{"compound": "intermetallic TiTa2Nb2 (110)", "space_group": "C2/m, monoclinic", "system": "4.3 Å thick", "method": "HSE", "calculated band gap [eV]": 0.0}
{"compound": "intermetallic Sr5Pd2In", "space_group": "Fmmm, orthorhombic", "method": "r2SCAN+SOC", "density of states N(E) averaged over approximately E_F ± 0.4 eV [states/eV per atom]": 0.507}
{"compound": "TiW2Al9", "space_group": "Fmmm", "method": "DFT-LDA", "formation enthalpy [eV per atom]": -0.3}
{"compound": "SnTe3 (tin telluride)", "space_group": "P4/mmm, tetragonal", "system": "(110) face, 12.6 Å thick", "method": "MACE-MPA-0 (machine-learned potential)", "surface energy [J/m²]": 0.1}